First-principles data

We ran r²SCAN on a neutral oxygen-site vacancy in CaY2AlO (P4/mmm, No. 123) (30-atom cell, μi = μi(pure element)) and found that its E_f is 7.3 eV.